Mo2HfTiO8 in Immm by PBEsol → theoretical density 6.675 g/cm3, mean nearest-neighbour (NN) spacing 1.999 angstrom, length of lattice vector a 6.193 angstrom, b lattice parameter 6.598 angstrom, c-axis lattice parameter 6.650 angstrom, average distance from the Mo site to its 6 nearest neighbors 2.009 angstrom
AuGaSSe in R3m by PBE+D3(BJ) → theoretical density 6.633 g/cm3, mean nearest-neighbour (NN) spacing 2.378 angstrom, length of lattice vector a 4.113 angstrom, c-axis lattice parameter 19.36 angstrom
In (indium) in I-43d, ε_biax = -2% in the (001) plane by r²SCAN → theoretical density 7.269 g/cm3, mean nearest-neighbour (NN) spacing 3.153 angstrom, shortest bond length from In to its first coordination sphere 3.153 angstrom, longest In–neighbour distance in the first coordination sphere 3.229 angstrom, strain component in the direction normal to (001) 2.952 % [observed: unstrained In (distorted fcc, I4/mmm): density 7.3 g/cm³]
Cs2LiSbCl6 in P4/mmm by LDA → theoretical density 3.664 g/cm3, mean nearest-neighbour (NN) spacing 2.722 angstrom, length of lattice vector a 5.156 angstrom, c-axis lattice parameter 10.35 angstrom, average distance from the Cl site to its 2 nearest neighbors 2.581 angstrom